Simulation summary

## MoF6/Zn(C2H5)2 process for Mo, MoF6(g) + 6 Zn(C2H5)2(g) → Mo(s) + 6 Zn(C2H5)F(g) + 6 C2H4(g) + 3 H2(g)
ωB97M-V with measured sublimation enthalpies results
remark: this method missed its lab check
reaction enthalpy at 298 K: 1.08 eV

## reaction 3 RhF6(g) + 17/2 SiH4(g) → Rh3Si4(s) + 9/2 SiF4(g) + 17 H2(g)
ωB97M-V with measured sublimation enthalpies and rev-vdW-DF2's formation energy of the solid results
remark: this method missed its lab check
reaction enthalpy at 298 K: -61.27 eV

## reaction Nb(CH3O)5(g) + Si2H6(g) → NbSi2(s) + 5 CO(g) + 21/2 H2(g)
CCSD(T) with measured sublimation enthalpies and rev-vdW-DF2's formation energy of the solid results
reaction enthalpy at 298 K: 5.20 eV

## reaction 1/2 [RhCl(PF3)2]2(g) → Rh(s) + 2 PF3(g) + Cl(g)
CCSD(T) with measured sublimation enthalpies results
reaction enthalpy at 298 K: 3.14 eV

## reaction Ru(dmpd)2(g) + 9 H2(g) → Ru(s) + 4 C2H4(g) + 6 CH4(g), dmpd: 2,4-dimethylpentadienyl
CCSD(T) with measured sublimation enthalpies results
reaction enthalpy at 298 K: -4.01 eV

## the reaction Ni(dmap)2(g) + 2 SiH4(g) → NiSi2(s) + 2 CH3CHCHN(CH3)CH3(g) + 3 H2(g) + 2 H2O(g), dmap: 1-dimethylamino-2-propoxide
ωB97M(2) with measured sublimation enthalpies and rev-vdW-DF2's formation energy of the solid results
remark: the same calculation in ωB97M-V missed its lab check
reaction enthalpy at 298 K: -0.39 eV

## reaction Ti(N(CH3)2)4(g) + 2/3 Si3H8(g) → TiSi2(s) + 4 CH3NCH2(g) + 14/3 H2(g)
ωB97M(2) with measured sublimation enthalpies and rev-vdW-DF2's formation energy of the solid results
remark: the same calculation in ωB97M-V missed its lab check
reaction enthalpy at 298 K: 3.49 eV

## reaction 2 CoH(PF3)4(g) + 9 Al(N(CH3)2)3(g) → Co2Al9(s) + 8 PF3(g) + 27 CH3NCH2(g) + 29/2 H2(g)
ωB97M(2) with measured sublimation enthalpies and rev-vdW-DF2's formation energy of the solid results
remark: the same calculation in ωB97M-V missed its lab check
reaction enthalpy at 298 K: 42.42 eV

## the reaction Ti(N(CH3)2)2Cl2(g) + 5/2 [AlI3]2(g) + 13/2 H2(g) → Al3Ti(s) + 2 AlCl(g) + 2 CH3NCH2(g) + 15 HI(g)
ωB97M(2) with measured sublimation enthalpies and rev-vdW-DF2's formation energy of the solid results
remark: the same calculation in ωB97M-V missed its lab check
reaction enthalpy at 298 K: 21.67 eV

## the reaction Ir(EtCp)(chd)(g) + 13/2 N2H4(g) → Ir(s) + 13 HCN(g) + 15 H2(g), chd: 1,3-cyclohexadiene
ωB97M-V with measured sublimation enthalpies results
remark: this method missed its lab check
reaction enthalpy at 298 K: 11.14 eV

## reaction Ru(chd)(CO)3(g) + SiHCl3(g) → RuSi(s) + C6H6(g) + 3 CO(g) + 3 HCl(g), chd: 1,3-cyclohexadiene
CCSD(T) with measured sublimation enthalpies and rev-vdW-DF2's formation energy of the solid results
reaction enthalpy at 298 K: 2.49 eV

## the reaction MoO2Br2(g) + 5 SiH3N(CH3)2(g) → MoSi2(s) + 5 CH3NCH2(g) + SiBr2(g) + 2 SiO(g) + 10 H2(g)
ωB97M(2) with measured sublimation enthalpies and rev-vdW-DF2's formation energy of the solid results
remark: the same calculation in ωB97M-V missed its lab check
reaction enthalpy at 298 K: 7.69 eV